At the DFT-PBEsol level, Ti_{Sc} (8-fold site) in Sc4PtZn2Ga in R-3m, No. 166 (1-in-16 replacement) shows a density of states within about 0.4 eV of the Fermi level of 0.608 states/eV per atom.
At the DFT (r2SCAN) level, a neutral Br vacancy in a sheet of LuH2Br (32-atom cell) shows a net spin moment of the cell of 1 μB and a largest spin moment on one atom of 0.048 μB.
According to AM05, the (10-10) surface of Sr2Ni3 in P-3m1 (14.0 Å film) has a work function of 1.9 eV.
According to DFT-PBEsol, the (100) surface of TaMo3CN in Imm2, No. 44 (8.5 Å thick film) has a density of states within about 0.2 eV of the Fermi level of 0.638 states/eV per atom.